Calculated properties

[r2SCAN] trigonal ZnMnS₂ [P3m1, no. 156], (112̄0) face, 5.8 Å film (remark: not the ground state): net spin moment = 1.25 μB/atom